DFT results

r2SCAN+rVV10 run on CuMgZnInTe4 (I-4, #82) finished: shear modulus = 19 GPa, Young's modulus = 51 GPa